Simulation summary

- SnAs2 (Pbam), temperature: 300: derived from AMSET without the carriers' screening of phonons (r2SCAN's bands fitted to HSE06's, with spin-orbit coupling), and from the phonons' Boltzmann equation (r2SCAN+rVV10) p-type zT_max at 900 K with κ_lat extrapolated from 300 K 1.04